a (001)-oriented FeNi₂ surface (Cmcm) (slab: large) was studied in RPBE, where its adsorption energy of O by RPBE equals 0.04 eV.